Calculated properties

Crystal; Case; Theory; Remark; Result
clean (-111) face of HfO₂ in the monoclinic phase; "F atom (in F5W; bonded to W; 2.8 Å above the adsorbate-free surface's top heavy atom) of the adsorbed product of the step WF6 → WF5* + F*, at a coverage of 0.76/nm²"; r2SCAN ΔSCF on r2SCAN+rVV10 geometries; "its lab check passed, but had no case like this; the product may have lower forms"; EB(F 1s) (adsorbate-free surface E_vac = 0, calibrated to one experimental line) 690.08 eV
α-cristobalite SiO₂(101) with 4.9 Q³ silanols/nm²; "surface O atom (bonded to H and Si, and to La of the adsorbate; level with the adsorbate-free surface's top heavy atom) beside the adsorbed product of the step O-La(C5H5)2* + O3 → O-La(C5H5)(C5H5O3)* (earlier: LaCp3 binds at O-H and loses Cp as CpH), at a coverage of 0.61/nm²"; r2SCAN on r2SCAN+rVV10 geometries; the product may have lower forms; "O Bader charge (ground state) -1.49 e; final-state Bader charge of O, including the core-hole charge -0.91 e"